Computed values

LAK on r2SCAN geometries predicts that an O atom (bonded to 1 In and 3 Zn; 3.40 Å from the defect) at an O vacancy (charge 0; the missing O was bonded to 2 In and 1 Zn; nearest metals In at 1.6 Å, In at 1.9 Å, Zn at 3.4 Å, Zn at 3.4 Å and Zn at 3.5 Å) in low-density amorphous InGaZnO4 (5.53 g/cm³) (remark: such values missed their lab check; a learned potential made the glass) has an oxygen-17 quadrupolar coupling C_Q of 2.74 MHz.
r2SCAN meta-GGA gives an O atom (bonded to 2 In and 1 Ga at 1.86 to 2.22 Å) in amorphous In-Ga-Zn oxide (In:Ga:Zn = 3:1:2) (defect-free, quenched sample 2) (remark: such values missed their lab check; a learned potential made the glass) an oxygen-17 quadrupolar coupling C_Q of 4.48 MHz and a quadrupolar asymmetry parameter ηQ of 0.76.
r2SCAN meta-GGA predicts that an O atom (bonded to 4 In at 2.06 to 2.57 Å) in amorphous In2O3 (defect-free, quenched sample 3) (remark: such values missed their lab check; a learned potential made the glass) has an oxygen-17 quadrupolar coupling C_Q of 3.31 MHz and a quadrupolar asymmetry parameter ηQ of 0.50.
LAK on r2SCAN geometries predicts that an O atom (bonded to 1 Ga and 2 Zn; 2.92 Å from the defect) at interstitial H (charge -1; as a hydroxyl; nearest metals Zn at 2.5 Å, Zn at 2.5 Å, In at 2.6 Å, In at 2.9 Å and In at 3.0 Å) in amorphous mixed oxide of indium, gallium and zinc in the atomic proportions 4:2:3 (remark: such values missed their lab check; a learned potential made the glass; it may ionize in a larger cell; metals trap two of the electrons, and in HSE06 such forms are almost never as stable as charge +1) has an oxygen-17 quadrupolar coupling C_Q of 4.41 MHz.
LAK on r2SCAN geometries predicts that an O atom (bonded to 1 Ga and 3 Zn; 3.95 Å from the defect) at interstitial H (charge +1; as a hydroxyl; nearest metals Zn at 2.5 Å, Zn at 2.7 Å, In at 2.7 Å, Zn at 2.7 Å and Ga at 2.8 Å) in amorphous mixed oxide of indium, gallium and zinc in the atomic proportions 1:3:6 (remark: such values missed their lab check; a learned potential made the glass; includes a lasting rearrangement of the glass) has an oxygen-17 quadrupolar coupling C_Q of -3.28 MHz.
r2SCAN with semicore states gives an O atom (bonded to 2 In and 1 Ga at 1.79 to 2.12 Å) in amorphous mixed oxide of indium, gallium and zinc in the atomic proportions 2:2:1 (quenched structure 4, no defects) (remark: such values missed their lab check; a learned potential made the glass) an oxygen-17 quadrupolar coupling C_Q of 5.67 MHz.
LAK on r2SCAN geometries gives an O atom (bonded to 2 In and 2 Zn; 3.01 Å from the defect) at an O vacancy holding two H (charge 0; as two H on metals; the missing O was bonded to 4 In and 1 Zn; nearest metals Zn at 1.7 Å, In at 2.4 Å, In at 2.6 Å, In at 2.7 Å and In at 2.7 Å) in amorphous In-Zn-O with In:Zn = 5:1 (remark: such values missed their lab check; a learned potential made the glass) an oxygen-17 quadrupolar coupling C_Q of -1.79 MHz.
LAK on r2SCAN geometries gives an O atom (bonded to 3 In at 2.01 to 2.14 Å) in amorphous In-Zn-O with In:Zn = 2:1 (quenched structure 2, no defects) (remark: such values missed their lab check; a learned potential made the glass) an oxygen-17 quadrupolar coupling C_Q of 4.83 MHz.
HSE06 on r2SCAN geometries gives an O atom (bonded to 2 In and 2 Zn; 2.62 Å from the defect) at interstitial H (charge +1; as a hydroxyl; nearest metals In at 2.6 Å, Zn at 2.7 Å, In at 2.7 Å, Ga at 2.7 Å and In at 2.8 Å) in amorphous In-Ga-Zn oxide (In:Ga:Zn = 3:1:1) (remark: such values missed their lab check; a learned potential made the glass; the sign means little, as η is near 1) an oxygen-17 quadrupolar coupling C_Q of 3.13 MHz.